DFT results

InGaZnO₄ in a low-density amorphous state at 4.75 g/cm³, O atom (bonded to 1 In, 1 Ga and 1 Zn; 3.89 Å from the defect) at an O vacancy holding two H (charge 0; as two H on metals; the missing O was bonded to 1 In and 3 Zn; nearest metals Zn at 1.9 Å, In at 2.0 Å, Zn at 2.1 Å, Zn at 2.9 Å and Zn at 3.1 Å); r2SCAN meta-GGA (remark: not checked against measurements; a learned potential made the glass; with the core hole its sign may differ); initial-state O 1s core-level shift (CLS) from the mean O binding energy in the defect-free film 0.09 eV; initial-state oxygen 1s core-electron binding energy minus that of the same atom without the defect -0.38 eV
decomposition of adsorbed CH₂NH to adsorbed CH₂ and adsorbed NH on the Ru(101̄1) surface; r²SCAN+rVV10//rev-vdW-DF2 (remark: not checked against measurements); reaction energy with each species adsorbed separately -0.86 eV
a single Ir adatom on Rh(111), unreacted with the surface; GGA-PBEsol (remark: the same calculation in r2SCAN+rVV10 missed its lab check); adsorption energy relative to the isolated gas-phase atom (positive = exothermic) 5.85 eV
amorphous In-Ga-Zn oxide (In:Ga:Zn = 4:2:3), O atom (bonded to 2 In and 2 Zn at 1.94 to 2.21 Å), defect-free, quenched sample 5; LAK on r²SCAN geometries (remark: such values missed their lab check; a learned potential made the glass); nuclear quadrupole coupling constant C_Q of ¹⁷O -2.52 MHz
zinc-blende SiC, silicon–carbon divacancy (V_Si–V_C), 3C polytype, charge +1, spin 3/2, about C3v symmetry, nucleus: Si with 4 C at 1.85 to 1.89 Å, 1.85 Å from the atom with the most spin, mean of 3 alike; PBEsol on HSE06 geometries (remark: a state with opposed spins is lower; not HSE06's ground state; the isotropic part lacks core polarization); ²⁹Si Fermi contact term 8.57 MHz; axial component b of the ²⁹Si hyperfine tensor (A∥ = a + 2b) -0.09 MHz
Al₃Sc film grown by thermal ALD from successive ScCl₃, AlI₃ and H₂ exposures, in that order, on Al/Sc-terminated Al₃Sc(111), doses: 10 Pa for 2 s then 100 Pa for 10 s then 100 Pa for 10 s, with 5 s purges; a mean-field microkinetic model on optB88-vdW//rev-vdW-DF2 (worse than guessing on published processes) (remark: this model missed its lab check; etching; that may be false, as this functional puts deposition too far uphill; the amount may depend on the film's assumed reach); net GPC (Al, 400 °C) -11 atoms/nm²; net GPC (Sc, 400 °C) -3.8 atoms/nm²
decomposition of adsorbed CCHCHCC(C)O to adsorbed CCHCHC and adsorbed CCO on the Ir(111) surface; rev-vdW-DF2 (remark: this method missed its lab check); activation barrier relative to the adsorbed reactant 0.61 eV
single gas-phase pair of neutral I and Xe atoms, lowest-energy state found, with respect to the isolated atoms; scalar-relativistic MP2 (remark: not checked against measurements); interaction energy at a separation of 1.4 Å 82.38 eV; interaction energy at a separation of 1.5 Å 58.94 eV; interaction energy at a separation of 1.6 Å 42.26 eV; interaction energy at a separation of 1.8 Å 22.22 eV; interaction energy at a separation of 2 Å 11.72 eV; interaction energy at a separation of 2.2 Å 5.989 eV
zinc-blende GaAs [F-43m], Mn on Ga's site, net spin 4 μB at charge 0 and 5 μB at charge -1; r2SCAN meta-GGA (remark: depends on the cell's size; this method missed its lab check); acceptor ionization energy (0/-) 0.15 eV; (0/-) defect level below the bottom of the conduction band 0.81 eV [measured: GaAs (F-43m): defect level above the valence band 113 meV (for Mn, acceptor, Ga site); GaAs (zincblende, F-43m): defect level above the valence band 0.1 eV (for Mn, acceptor)]
dissociative electron capture by gaseous CH₂ClCH₂Cl to give CH₂ClCH₂ + Cl⁻, parent molecule: 1,2-dichloroethane; CCSD(T)//ωB97X-D3(BJ) (remark: not checked against measurements); thermochemical onset at 0 K 0.01 eV
F-covered GaN(101̄0) at a coverage of 18.3 F atoms/nm², starting from the clean surface, surface unit cell of 0.99 nm²; rev-vdW-DF2//r²SCAN+rVV10 (remark: a rebuilt layer, which a real surface needn't reach); shift of the vacuum level from the unmodified surface, relative to the potential deep in the slab 2.60 eV
N3≡Ga• dangling bond near the SiO₂/GaN polar-face interfaces, SiO₂/GaN interface 1, gallium-polar (0001) orientation of the GaN, 0.6 Å into the GaN; HSE06 hybrid DFT (remark: one site in one model); M_tot (spin) for charge state +1 0.00 Bohr magnetons; nearest-neighbor distance of the Ga atom, to N, charge state +1 1.868 Å; IAO atomic charge of Ga for the defect in charge state +1 0.96 e